Task: estimate the r2SCAN result for an N dangling bond (backed by three Ga) with added H near the interface of SiO2 on GaN(1-100) (1.0 Å into the GaN from interface 1) (remark: one site in one model; shallow levels aren't counted; a lower structure may be missing).
Answer: charge state stable throughout the band gap of GaN 0.00 e

Q: What does r2SCAN give for interstitial H near the interface of Si3N4 on the polar faces of GaN (0.9 Å into the amorphous Si3N4 from interface 2, the N face, (000-1), of GaN against Si3N4, bonded to 1 N at charge +1, bonded to 1 Si at charge -1) (remark: one site in one model; shallow levels aren't counted)?
A: The charge state stable throughout the band gap of GaN is 1 e.